{"formula": "NiCo3Mn4", "sg": "I4/mmm", "xc": "PET-OMat-S (machine-learned potential)", "elastic stiffness constant C44 [GPa]": 107.8, "Poisson's ratio from the Hill-averaged bulk and shear moduli": 0.283, "aggregate compressional wave velocity V_P [km/s]": 5.945, "transverse acoustic velocity v_T in polycrystalline form [km/s]": 3.269, "Debye temperature Θ_D from the average sound velocity [K]": 476.1}
{"formula": "B2 MnNi", "sg": "Pm-3m", "case": "Cu replacing Mn, 1/16 substitution", "xc": "SOGGA", "DOS near E_F (about ±0.4 eV) [states/eV per atom]": 0.704, "electron spin polarization in an energy window around E_F [%]": -40.01, "total spin magnetic moment of the cell [μB]": 65.99, "maximum spin magnetic moment on a single atom [μB]": 3.496}
{"formula": "diaspore-type HGaO2(010) slab", "case": "5.9 Å thick film", "xc": "r2SCAN meta-GGA", "surface energy σ [J/m²]": 1.2}
{"formula": "ordered Cd0.2Hg0.8Te(100) slab", "sg": "I-4m2", "case": "9.2 Å thick film", "xc": "r2SCAN meta-GGA", "ionization potential [eV]": 5.2}
{"formula": "Co2Cu4Al", "sg": "Cm", "xc": "DFT (PBEsol)", "cell volume per atom [Å³/atom]": 11}
{"formula": "corundum-type V2O3", "sg": "R-3c", "xc": "r2SCAN+rVV10", "DOS near E_F (about ±0.4 eV) [states/eV per atom]": 0.486, "electron spin polarization in an energy window around E_F [%]": 98.88, "maximum spin magnetic moment on a single atom [μB]": 1.653, "measured": "ordered moment 1.2 μB (for V)"}
{"formula": "D024 Pt3Ti", "case": "In replacing Ti (site 1 of 2), 1/8 substitution", "xc": "DFT (PBEsol)", "remark": "doubtful: the average over energy may be far from the value at the Fermi level itself, and can even change the other way", "DOS near E_F (about ±0.4 eV) [states/eV per atom]": 0.505}
{"formula": "Zr6PtPd", "sg": "I4/mmm", "case": "(100) surface, 7.0 Å film", "xc": "r2SCAN+D3(BJ)-ATM", "remark": "doubtful: it includes the strain energy of another functional's geometry", "surface energy σ [J/m²]": 1.9}
{"formula": "ZnPt7Si2(100) slab", "sg": "I4/mmm", "case": "5.9 Å thick film", "xc": "HSE06 hybrid DFT", "remark": "doubtful: it includes the strain energy of another functional's geometry", "surface energy σ [J/m²]": 1.8}
{"formula": "PdHf6As2", "sg": "P31m", "case": "Zr replacing Hf (4-fold site), 1/18 substitution", "xc": "r2SCAN meta-GGA", "substitutional energy [eV]": 0.0}
{"formula": "PVS4", "sg": "C2/m", "case": "two-dimensional crystal, 1L", "xc": "rVV10", "energy of cleavage [J/m²]": 0.4}
{"formula": "ZnGeSbAs", "sg": "I212121", "xc": "vdW-DF3-opt2", "cell volume per atom [Å³/atom]": 26}
{"formula": "RbKNaSb", "sg": "F-43m", "case": "(110) surface, 8.6 Å film", "xc": "PET-OMat-S (machine-learned potential)", "surface energy σ [J/m²]": 0.2}
{"formula": "Sn2Rh2Sr", "sg": "P4/nmm", "xc": "r2SCAN meta-GGA", "lattice parameter along the a axis [angstrom]": 4.545, "unit-cell parameter c [angstrom]": 10.73}
{"formula": "HfZn3AlGa2", "sg": "C2/m", "xc": "HSE06 hybrid DFT", "aggregate compressional wave velocity V_P [km/s]": 4.659, "transverse acoustic velocity v_T in polycrystalline form [km/s]": 2.742, "Debye temperature Θ_D from the average sound velocity [K]": 343.8}
{"formula": "Co4FeGe", "case": "(100) surface slab, film thickness ~15 Å, plane indexed on the ordered lattice", "xc": "r2SCAN meta-GGA", "vacuum work function [eV]": 4.4}
{"formula": "Zn3Pd", "sg": "I4/mmm", "xc": "PET-MAD-S 1.6 (machine-learned potential)", "cell volume per atom [Å³/atom]": 14}
{"formula": "IrMgP", "sg": "Pnma", "case": "Al replacing Mg, 1/8 substitution", "xc": "HSE06 hybrid DFT", "remark": "doubtful: the cell isn't fully relaxed", "substitutional energy [eV]": 1.0}
{"formula": "SrAl2H2", "sg": "P-3m1", "xc": "HSE06 hybrid DFT", "computed band gap [eV]": 0.0}
{"formula": "CoLaSb2", "sg": "P4/nmm", "xc": "DFT (PBEsol)", "cell volume per atom [Å³/atom]": 23}
{"formula": "Hg2Mg2STe3", "sg": "Pm", "xc": "PET-OMat-S (machine-learned potential)", "cell volume per atom [Å³/atom]": 33}
{"formula": "Al5Co6Ge", "sg": "Cmmm", "case": "Cu replacing Co (14-fold site), doped with 16.7% copper", "xc": "PBEsol+DMFT", "largest local d moment surviving at long times in the paramagnet [μB]": 0.299, "maximum instantaneous local moment of a d shell [μB]": 1.341}
{"formula": "CuPd2Hf", "sg": "Pmmn", "case": "Nb replacing Hf, 1/8 substitution", "xc": "MS-B86bl", "remark": "doubtful: it includes the strain energy of another functional's geometry", "substitutional energy [eV]": 1.3}
{"formula": "Al5Ni2Nb(100) slab", "sg": "I4/mmm", "case": "7.9 Å thick film", "xc": "r2SCAN meta-GGA", "DOS near E_F (about ±0.2 eV) [states/eV per atom]": 0.332}
{"formula": "Mo2Nb4Si3Ge", "sg": "Amm2", "xc": "SCAN", "remark": "doubtful: it includes the strain energy of another functional's geometry", "heat of formation [eV/atom]": -0.5}
{"formula": "BaTeSe2", "sg": "P4mm", "xc": "r2SCAN meta-GGA", "lattice parameter along the a axis [angstrom]": 5.417, "unit-cell parameter c [angstrom]": 4.340, "density ρ [g cm⁻³]": 5.514, "mean distance to the closest neighbouring atom [angstrom]": 2.957, "average distance from Se to its 2 nearest neighbors [angstrom]": 2.789}
{"formula": "ZrTiO4", "sg": "Pmc21", "xc": "HSE06 hybrid DFT", "cell volume per atom [Å³/atom]": 13}
{"formula": "MoSiGe", "sg": "I4mm", "xc": "r2SCAN meta-GGA", "DOS near E_F (about ±0.4 eV) [states/eV per atom]": 0.132}
{"formula": "Ga2HgPo4(101) slab", "sg": "I-42m", "case": "5.5 Å thick film", "xc": "HISS+SOC", "computed min. direct gap [eV]": 1.353}
{"formula": "AlAgS2", "sg": "R-3m", "xc": "HSE06 hybrid DFT", "remark": "doubtful: it includes the strain energy of another functional's geometry", "heat of formation [eV/atom]": -0.9}
{"formula": "Fe6ZrGe6", "sg": "P6/mmm", "case": "neutral Fe antisite on the Ge site (site 2 of 3), calculated in a cell of 39 atoms", "xc": "DFT (PBEsol)", "remark": "not the ground state", "DOS near E_F (about ±0.4 eV) [states/eV per atom]": 0.962, "electron spin polarization in an energy window around E_F [%]": -34.30, "total spin magnetic moment of the cell [μB]": 27.74, "maximum spin magnetic moment on a single atom [μB]": 2.787}
{"formula": "NiPt3W(001) slab", "sg": "C2/c", "case": "8.8 Å thick film", "xc": "r2SCAN meta-GGA", "vacuum work function [eV]": 5.4}